Crystal, Space group, Theory, Elastic constant C44 [GPa], Poisson's ratio (Voigt–Reuss–Hill average), Polycrystalline P-wave velocity [km/s], Polycrystalline shear wave velocity [km/s], Elastic Debye temperature θ_D [K]
ordered Cd₀.₂₅Hg₀.₂₅Zn₀.₅S, P3m1, MACE-MPA-0 (machine-learned potential), 17.88, 0.333, 4.080, 2.043, 238.9